First-principles data

When Be<sub>2</sub>CaN<sub>2</sub> (#140) is calculated with GGA-PBE, the mass density is 2.68 g/cm^3, the decomposition energy (negative if stable) is -82 meV/atom and the cohesive energy per atom is 5.07 eV atom⁻¹. When Y3Co2B2N3 (I4/mmm) is calculated with r²SCAN, the mass density is 4.40 g/cm^3, the cohesive energy per atom is 5.80 eV atom⁻¹ and the density of states at the Fermi energy is 0.212 per eV per atom. When Cs2CrI4 (P21/m) is calculated with r2SCAN+rVV10, the mass density is 4.25 g/cm^3, the decomposition energy (negative if stable) is 72 meV/atom and the cohesive energy per atom is 2.81 eV atom⁻¹. We ran r²SCAN on GaV<sub>5</sub>Sb<sub>2</sub> (#140) and found that its mass density is 7.22 g/cm^3. We ran r2SCAN+rVV10 on CdMg<sub>4</sub>S<sub>5</sub> (#12) and found that its mass density is 3.41 g/cm^3, its decomposition energy (negative if stable) is 22 meV/atom and its cohesive energy per atom is 3.89 eV atom⁻¹. We ran r2SCAN+rVV10 on Ba10N5IBr4 (R-3m) and found that its mass density is 5.36 g/cm^3, its decomposition energy (negative if stable) is 0 meV/atom and its cohesive energy per atom is 4.14 eV atom⁻¹. We ran GGA-PBE on Os<sub>7</sub>Ta<sub>3</sub>Ti<sub>4</sub> (#123) and found that its mass density is 15.93 g/cm^3, its decomposition energy (negative if stable) is 2 meV/atom, its cohesive energy per atom is 7.97 eV atom⁻¹ and its density of states at the Fermi energy is 0.63 per eV per atom. We ran r²SCAN on V<sub>2</sub>RbHS<sub>2</sub> (#123) and found that its mass density is 3.85 g/cm^3, its decomposition energy (negative if stable) is -75 meV/atom and its cohesive energy per atom is 4.16 eV atom⁻¹. When Tm2RhSn2 (C2/m, monoclinic) is calculated with GGA-PBE, the mass density is 9.55 g/cm^3 and the density of states at the Fermi energy is 0.51 per eV per atom. When EuOI (#129) is calculated with r²SCAN, the mass density is 6.34 g/cm^3, the decomposition energy (negative if stable) is -77 meV/atom, the cohesive energy per atom is 4.58 eV atom⁻¹ and the density of states at the Fermi energy is 0.73 per eV per atom. We ran r²SCAN on PbRbF<sub>3</sub> (#59) and found that its mass density is 5.23 g/cm^3, its decomposition energy (negative if stable) is 43 meV/atom and its cohesive energy per atom is 3.90 eV atom⁻¹. When AlCu<sub>2</sub>BS<sub>4</sub> (#82) is calculated with r²SCAN, the mass density is 3.77 g/cm^3 and the cohesive energy per atom is 4.37 eV atom⁻¹. We ran GGA-PBEsol on C15b Laves phase Ni<sub>4</sub>MgCa and found that its mass density is 6.03 g/cm^3 and its density of states at the Fermi energy is 1.31 per eV per atom. When RuNi<sub>3</sub>Na<sub>2</sub>O<sub>8</sub> (#12) is calculated with r2SCAN+U, the mass density is 4.62 g/cm^3 and the density of states at the Fermi energy is 0.27 per eV per atom. When Pt<sub>3</sub>MnBa<sub>2</sub> (#194) is calculated with r2SCAN+rVV10, the mass density is 11.73 g/cm^3, the decomposition energy (negative if stable) is 145 meV/atom, the cohesive energy per atom is 5.05 eV atom⁻¹ and the density of states at the Fermi energy is 0.48 per eV per atom. When MgTi2O4 (I41/a) is calculated with r2SCAN+U+rVV10, the mass density is 3.92 g/cm^3 and the decomposition energy (negative if stable) is -8 meV/atom. As measured, MgTi2O4 (spinel, Fd-3m) has a density of 4.05 g/cm³ (pycnometry). We ran r2SCAN+rVV10 on Sc2Sb3Te3Br9 (P31m) and found that its mass density is 4.66 g/cm^3, its decomposition energy (negative if stable) is 29 meV/atom and its cohesive energy per atom is 3.31 eV atom⁻¹. We ran r²SCAN on Na3CuTe2 (Ibam) and found that its mass density is 3.46 g/cm^3 and its cohesive energy per atom is 2.73 eV atom⁻¹. We ran r2SCAN+rVV10 on GaInAg<sub>2</sub>S<sub>4</sub> (#82) and found that its mass density is 4.83 g/cm^3, its decomposition energy (negative if stable) is 0 meV/atom and its cohesive energy per atom is 3.63 eV atom⁻¹. When Ir<sub>6</sub>TaZrB<sub>2</sub> (#225) is calculated with r²SCAN, the mass density is 17.08 g/cm^3, the decomposition energy (negative if stable) is 357 meV/atom, the cohesive energy per atom is 7.25 eV atom⁻¹ and the density of states at the Fermi energy is 0.55 per eV per atom. We ran r2SCAN+U on Li3Mn2(PO4)3 (Pna21) and found that its mass density is 3.07 g/cm^3 and its decomposition energy (negative if stable) is 28 meV/atom. When Fe<sub>4</sub>Sr<sub>4</sub>O<sub>11</sub> (#25) is calculated with r²SCAN, the mass density is 5.40 g/cm^3, the decomposition energy (negative if stable) is 14 meV/atom and the cohesive energy per atom is 5.34 eV atom⁻¹. When Cs<sub>4</sub>SbCl (#123) is calculated with r2SCAN+rVV10, the mass density is 3.58 g/cm^3, the decomposition energy (negative if stable) is 82 meV/atom and the cohesive energy per atom is 2.29 eV atom⁻¹. When carrollite (Co<sub>2</sub>CuS<sub>4</sub>) is calculated with r2SCAN+rVV10, the mass density is 4.96 g/cm^3, the decomposition energy (negative if stable) is -43 meV/atom, the cohesive energy per atom is 4.31 eV atom⁻¹ and the density of states at the Fermi energy is 0.57 per eV per atom. As measured, it has a density of 4.83 g/cm³ (carrollite). We ran r2SCAN+rVV10 on NdAuBi2 (P4/nmm, tetragonal) and found that its mass density is 11.78 g/cm^3, its decomposition energy (negative if stable) is 53 meV/atom and its density of states at the Fermi energy is 0.29 per eV per atom. When Ru<sub>2</sub>Ti<sub>7</sub>B<sub>2</sub> (#65) is calculated with r²SCAN, the mass density is 6.13 g/cm^3, the cohesive energy per atom is 5.85 eV atom⁻¹ and the density of states at the Fermi energy is 0.86 per eV per atom. We ran r²SCAN on InZr (#166) (ISPIN = 1) and found that its mass density is 7.72 g/cm^3, its cohesive energy per atom is 4.38 eV atom⁻¹ and its density of states at the Fermi energy is 0.434 per eV per atom. When delafossite NbCuN<sub>2</sub> is calculated with r2SCAN+rVV10, the mass density is 6.23 g/cm^3, the decomposition energy (negative if stable) is 149 meV/atom and the cohesive energy per atom is 5.74 eV atom⁻¹. When Bi<sub>3</sub>O<sub>4</sub>HF<sub>2</sub> (#1) is calculated with r²SCAN, the mass density is 7.87 g/cm^3, the decomposition energy (negative if stable) is 45 meV/atom and the cohesive energy per atom is 3.83 eV atom⁻¹. We ran r2SCAN+rVV10 on Ni<sub>3</sub>Th<sub>3</sub>Sb<sub>4</sub> (#220) and found that its mass density is 10.28 g/cm^3, its decomposition energy (negative if stable) is -190 meV/atom and its cohesive energy per atom is 5.51 eV atom⁻¹. When PH<sub>3</sub>Cl<sub>3</sub>I (#2) is calculated with r2SCAN+D4, the mass density is 2.60 g/cm^3 and the decomposition energy (negative if stable) is 121 meV/atom. When Pt<sub>4</sub>Sc<sub>3</sub>Si<sub>4</sub> (#71) is calculated with r²SCAN, the mass density is 9.20 g/cm^3, the decomposition energy (negative if stable) is 85 meV/atom, the cohesive energy per atom is 5.95 eV atom⁻¹ and the density of states at the Fermi energy is 0.38 per eV per atom.